Calculated properties

Ga3AsS3 (Cc, #9); the study of doping limits (r²SCAN+rVV10, against HSE06's band edges); p-type doping limit above the valence-band top 0.66 eV; n-type doping limit below the conduction-band bottom 0.70 eV; lower doping limit 0.66 eV
HgZnTe2 (I-42d); the study of doping limits (r²SCAN, against HSE06's band edges); p-type doping limit above the valence-band top -0.35 eV; n-type doping limit below the conduction-band bottom -0.11 eV